Mo2PtRh (space group P4/mmm) by optB88-vdW => formation energy -0.26 eV per atom
CaMg2NSb (space group P4/mmm) by r²SCAN+D3(BJ) => atomic volume 18.3 A^3/atom
BrCl5GeKTl (space group Imm2) by PBEsol => relative permittivity ε_r (electronic contribution, averaged over directions) 3.818, direction-averaged n(0) 1.954
Ge2Pb3Sn (space group P3m1) by HSE06 => theoretical bandgap energy 0.00 eV